Computed values

We ran r2SCAN on rhombohedral Al2 As2 Ga3 N3 (space group R3m) and found that its frequency of the lowest Γ-point optical mode (negative values denote imaginary frequencies) is 52.78 cm⁻¹.

We ran BLYP on tetragonal Mg4 Rb1 Sb3 (space group P4/mmm) (at 2 gigapascals) and found that its frequency of the lowest Γ-point optical mode (negative values denote imaginary frequencies) is 44.08 cm⁻¹.

When rhombohedral ordered Ga₀.₇₅Al₀.₂₅P₀.₅As₀.₅ (space group R3m) (+1% equibiaxial strain in (11-20)) is calculated with PBEsol, the frequency of the lowest Γ-point optical mode (negative values denote imaginary frequencies) is 54.06 cm⁻¹.

When Al2B3As3Sb2 (space group Imm2) (at 16 GPa) is calculated with PET-MAD-S 1.6 (machine-learned potential), the frequency of the lowest Γ-point optical mode (negative values denote imaginary frequencies) is 38.45 cm⁻¹.

We ran PBEsol on Sc2Se3 (space group P21/m) and found that its frequency of the lowest Γ-point optical mode (negative values denote imaginary frequencies) is 64.11 cm⁻¹.

We ran r2SCAN on Rb3TeO3F3 (space group R3) and found that its frequency of the lowest Γ-point optical mode (negative values denote imaginary frequencies) is 47.89 cm⁻¹, its average high-frequency dielectric constant is 2.391, its directionally averaged long-wavelength refractive index is 1.546 and its extraordinary minus ordinary refractive index is -0.013.

When orthorhombic titanium orthosilicate (space group Cmmm) is calculated with PBEsol, the frequency of the lowest Γ-point optical mode (negative values denote imaginary frequencies) is 80.02 cm⁻¹.

When Pb3ZnSTe3 (space group R3m) (on the lattice of Hg3ZnSTe3) is calculated with r2SCAN, the frequency of the lowest Γ-point optical mode (negative values denote imaginary frequencies) is -55.88 cm⁻¹.